Computed values

V2Li6O7 (C2/c) | r2SCAN+rVV10 | G 91 GPa | E-modulus 222 GPa
NdScGe (I4/mmm) | r²SCAN | G 48 GPa | E-modulus 118 GPa
Co6CaSr11Si12O42 (P1) | r2SCAN+U | G 42 GPa | E-modulus 110 GPa
SnFe10Ba3O20 (C2/m) | r2SCAN+U | G 40 GPa | E-modulus 107 GPa
Zn2IrY (Cmcm) | r²SCAN | G 31 GPa | E-modulus 83 GPa
CdCu2GeTe4 (I-42m) | r²SCAN | G 23 GPa | E-modulus 59 GPa
quaternary Heusler SnRhCoMn (F-43m) | r²SCAN | G 76 GPa | E-modulus 197 GPa
Zn7PtO16 (R-3) | r²SCAN | G 62 GPa | E-modulus 165 GPa
CaPb3Se4 (Cmmm) | r²SCAN | G 30 GPa | E-modulus 74 GPa
Li12Fe3Sn(HPO4)4(PO4)4 (P-1) | r2SCAN+U | G 37 GPa | E-modulus 95 GPa
ReCd8Zn7Si16P32 (C2) | r²SCAN | G 49 GPa | E-modulus 124 GPa
Pt8Pa (I4/mmm) | r²SCAN | G 54 GPa | E-modulus 151 GPa
NbFeSe3 (P21/m) | r2SCAN+rVV10 | G 21 GPa | E-modulus 53 GPa
Sc2NiGe (P21/m) | r2SCAN+rVV10 | G 43 GPa | E-modulus 112 GPa
Bi2TiO5 (Cmc21) | r2SCAN+rVV10 | G 42 GPa | E-modulus 99 GPa
Nb5B6 (Cmmm) | r²SCAN | G 213 GPa | E-modulus 510 GPa
triclinic zinc molybdenum oxide | r2SCAN+U | G 27 GPa | E-modulus 73 GPa
B2 GaCo | r²SCAN | G 93 GPa | E-modulus 238 GPa
ZrCu4S4 (I-42m) | r²SCAN | G 28 GPa | E-modulus 74 GPa
TcAlGe (I4/mmm) | r²SCAN | G 36 GPa | E-modulus 100 GPa
MoGaO4 (I41md) | r2SCAN+U | G 105 GPa | E-modulus 271 GPa
Au3Mg2Sc (P-3m1) | r²SCAN | G 35 GPa | E-modulus 95 GPa
Chevrel-phase Mo6AgSe8 | r²SCAN | G 13 GPa | E-modulus 36 GPa
W8NbTa2 (C2/m) | r²SCAN | G 125 GPa | E-modulus 326 GPa